Computed values

We ran HSE06 on r2SCAN geometries on an In atom (bonded to 4 O; to 5 O without the defect; 2.46 Å from the defect) at an O vacancy (charge +2; the missing O was bonded to 2 In and 1 Ga; nearest metals Ga at 2.1 Å, In at 2.5 Å, In at 2.5 Å, Ga at 2.6 Å and Ga at 3.3 Å) in amorphous InGaZnO4 (remark: such values missed their lab check, which had only other elements; a learned potential made the glass) and found that its ¹¹⁵In quadrupolar coupling constant C_Q is -185 MHz.